Simulation summary

Q: What does r²SCAN on HSE06 geometries give for a zirconium–germanium defect pair (Zr_{Al}–Ge_{Al}) in AlN (charge -1, spin 1/2, about Cs symmetry, nucleus: N with 3 Al at 1.88 to 1.90 Å and 1 Ge at 1.98 Å, 4.09 Å from the atom with the most spin, mean of 2 alike) (remark: in a test radical the isotropic part was over 25% off the all-electron value)?
A: The isotropic ¹⁴N hyperfine coupling a is 11.4 MHz and the axial ¹⁴N hyperfine coupling b (A∥ = a + 2b) is 1.20 MHz.